tetragonal FePtMnNi5 (P4/mmm, tetragonal) by HSE06 -> calculated E_gap 0.00 eV
rhombohedral CaCu4P2 (R-3m, rhombohedral) by PBEsol -> formation energy from the elements -0.45 eV/atom
Zr3MoRu2 (P4/mmm) by LAK -> calculated E_gap 0.00 eV
rhombohedral RuAgBi2O6 (R3, rhombohedral) by HSEsol (remark: doubtful) -> calculated E_gap 1.37 eV
monoclinic CaGeSe2 (Pm, monoclinic) by PBEsol -> Debye temperature from elastic constants 261.1 K
rhombohedral Zr2VIn3 (R-3m, rhombohedral) by HSE06 -> electronic density of states near the Fermi level (within about 0.2 eV) 0.350 states/eV per atom, spin polarization ratio near the Fermi energy 25.10 %, Hill-averaged shear modulus GH 69.42 GPa, aggregate Young's modulus Y (VRH) 168.9 GPa, C11 181.3 GPa, C12 55.72 GPa
cubic MnPd2Pb (Fm-3m, cubic), under biaxial strain of -1.2% in the (001) plane by r²SCAN -> frequency of the lowest Γ-point optical mode (negative values denote imaginary frequencies) 84.41 cm^-1
orthorhombic SnZn3SSe3 (Pmm2, orthorhombic) by LDA (remark: doubtful) -> hole effective mass mh* harmonically averaged over directions 0.831 mₑ